First-principles data

Formula & Symmetry & Theory & Remark & Formation energy from the elements [eV/atom] \\
\hline
MoCr2C & Cmcm & SCAN & doubtful: it includes the strain energy of another functional's geometry & 0.0 \\
AgAu3In4O8 & R-3m & r2SCAN & - & -1.2 \\
Sn$_{3}$GaIn$_{4}$Zr$_{8}$ & #139 & LAK & doubtful: it includes the strain energy of another functional's geometry & -0.4 \\
Rb2SnClBr5 & I4mm & HSE06 & - & -1.4 \\
V$_{5}$Nb & #65 & HSE06 & - & 0.0 \\
Ag3Sn2 & C2/m & r2SCAN+SOC & doubtful: it includes the strain energy of another functional's geometry & 0.2 \\
HgFr$_{4}$P$_{2}$ & #166 & HSE06 & - & -0.3 \\
Co$_{2}$CaSi$_{2}$ & #139 & r2SCAN & - & -0.6 \\
W3Pt2 & P63/mmc & PBEsol & - & 0.7 \\
LiIn7 & Fm-3m & SevenNet-l3i5 (machine-learned potential) & - & -0.1 \\
Ti5Fe4Rh & P4/mmm & SevenNet-0 (machine-learned potential) & - & -0.5 \\
Dy2S2Te & I4/mmm & PBEsol & - & -1.6 \\